Computed values

With DFT (PBEsol), we obtain for monoclinic MgCdNb2S7 in C2, no. 5 a highest zone-centre vibration of the computed cell of 439.1 cm⁻¹.